Computed values

monoclinic W₂NbS₄Te₂ (space group Cm, No. 8) (at 3 GPa) was studied in r2SCAN+D3(BJ), where its electronic DOS in a window of about ±0.2 eV centered on the Fermi energy equals 0.374 states/eV per atom.
hexagonal Sn₃BaO₄ (space group P6̄2c, No. 190) was studied in r²SCAN, where its formation energy from the elements equals -1.86 eV/atom.
hexagonal NbWS₂Se₂ (space group P6̄m2, No. 187) was studied in LDA, where its average volume per atom equals 18.9 A^3/atom.
Within r2SCAN+rVV10, trigonal GaPSiSe (space group P3m1, No. 156) is found to have an electron effective mass of 0.30 m₀.
AgAl4 (space group R-3m) (+1% uniaxial strain along [11-20]) was studied in EAM (force field), where its frequency of the lowest Γ-point optical mode (negative values denote imaginary frequencies) equals 54.90 1/cm.
Within optB86b-vdW, monoclinic GaInSc₄N₆ (space group P2/m, No. 10) is found to have a calculated energy gap of 0.88 eV.
Within PBEsol, cubic Ti₃Ge (space group Pm3̄n, No. 223) is found to have an average volume per atom of 15.5 A^3/atom.
trigonal Al₃Cu₂Ag (space group P3̄m1, No. 164) was studied in HSE06, where its calculated energy gap equals 0.00 eV.